Calculated properties

compound & symmetry & theory & result \\
\hline
Fe6 Ni2 Pd1 Pt1 & No. 99 & MACE-MPA-0 (machine-learned potential) & Hill shear modulus 57.43 GPa; polycrystalline Young's modulus (Hill) 154.0 GPa; C11 259.9 GPa; C12 67.69 GPa; C13 152.8 GPa; C33 183.2 GPa \\
Al1 Ga2 N2 P1 & No. 44 & PET-MAD-S 1.6 (machine-learned potential) & Hill shear modulus 81.83 GPa; polycrystalline Young's modulus (Hill) 205.8 GPa; polycrystalline Poisson's ratio ν (Hill average) 0.257; empirical Vickers hardness estimate 12.36 GPa; isotropic aggregate V$_{P}$ 7.411 km s⁻¹; speed of sound (shear waves, polycrystal) 4.236 km s⁻¹ \\
P1 Pd1 Sr1 & No. 198 & PET-OMat-S (machine-learned potential) & Hill shear modulus 20.83 GPa; polycrystalline Young's modulus (Hill) 57.09 GPa; C11 92.17 GPa; C12 64.02 GPa; C44 27.09 GPa; polycrystalline Poisson's ratio ν (Hill average) 0.370 \\
Gd3Ni3Al2Ga & Amm2 & SevenNet-0 (machine-learned potential) & Hill shear modulus 22.86 GPa; polycrystalline Young's modulus (Hill) 63.50 GPa; maximum zone-centre phonon frequency ω$_{max}$ of the modelled cell 268.3 cm⁻¹; ΔH$_{mix}$ relative to GdNiAl (P$\bar{6}$2m) and GdNiGa (P$\bar{6}$2m) -7.012 meV/atom; polycrystalline Poisson's ratio ν (Hill average) 0.389; isotropic aggregate V$_{P}$ 4.042 km s⁻¹ \\
RbCdSbBr5Cl & P1 & r²SCAN & Hill shear modulus 4.89 GPa; polycrystalline Young's modulus (Hill) 12.99 GPa; ΔH$_{mix}$ relative to RbCdSbCl$_{6}$ (P312) and RbCdSbBr$_{6}$ (P312) -0.767 meV/atom; polycrystalline Poisson's ratio ν (Hill average) 0.329; isotropic aggregate V$_{P}$ 2.257 km s⁻¹; speed of sound (shear waves, polycrystal) 1.139 km s⁻¹ \\
S5 Sn1 Te1 W2 & No. 8 & rVV10 & Hill shear modulus 15.17 GPa; polycrystalline Young's modulus (Hill) 39.03 GPa; polycrystalline Poisson's ratio ν (Hill average) 0.286 \\
Bi1 Pt2 Y2 & No. 127 & PET-OMAD-S (machine-learned potential) & Hill shear modulus 38.61 GPa; polycrystalline Young's modulus (Hill) 102.8 GPa; C11 149.3 GPa; C12 90.13 GPa; C13 76.48 GPa; C33 134.0 GPa \\
Al3 As2 Ga2 N3 & No. 5 & PET-OMat-S+D3(BJ) (machine-learned potential) & Hill shear modulus 71.96 GPa; polycrystalline Young's modulus (Hill) 179.7 GPa; maximum zone-centre phonon frequency ω$_{max}$ of the modelled cell 639.4 cm⁻¹; ΔH$_{mix}$ relative to Ga$_{5}$N$_{3}$As$_{2}$ (C2) and Al$_{5}$N$_{3}$As$_{2}$ (C2) 36.60 meV/atom; polycrystalline Poisson's ratio ν (Hill average) 0.248; empirical Vickers hardness estimate 10.87 GPa \\
Ca4Zn3Cu3Al2 & Pm & PET-MAD-S 1.6 (machine-learned potential) & Hill shear modulus 33.65 GPa; polycrystalline Young's modulus (Hill) 84.15 GPa; maximum zone-centre phonon frequency ω$_{max}$ of the modelled cell 258.7 cm⁻¹; ΔH$_{mix}$ relative to Ca$_{2}$Zn$_{3}$Al (P63/mmc) and Ca$_{2}$Cu$_{3}$Al (P63/mmc) -3.311 meV/atom; polycrystalline Poisson's ratio ν (Hill average) 0.250; isotropic aggregate V$_{P}$ 4.794 km s⁻¹ \\
Co1 Cu4 Ni5 & No. 123 & MACE-MPA-0 (machine-learned potential) & Hill shear modulus 76.02 GPa; polycrystalline Young's modulus (Hill) 197.8 GPa; C11 294.3 GPa; C12 67.16 GPa; C13 133.8 GPa; C33 232.9 GPa \\
Mo3 Nb2 Ti1 & No. 35 & PET-MAD-S 1.6 (machine-learned potential) & Hill shear modulus 50.34 GPa; polycrystalline Young's modulus (Hill) 135.7 GPa; polycrystalline Poisson's ratio ν (Hill average) 0.347; isotropic aggregate V$_{P}$ 4.990 km s⁻¹; speed of sound (shear waves, polycrystal) 2.413 km s⁻¹; Debye temperature from elastic wave velocities 315.9 K \\
Ge3 Ru4 Ti1 & No. 139 & MACE-MPA-0 (machine-learned potential) & Hill shear modulus 106.5 GPa; polycrystalline Young's modulus (Hill) 281.8 GPa; C11 400.6 GPa; C12 210.3 GPa; C13 181.6 GPa; C33 445.3 GPa \\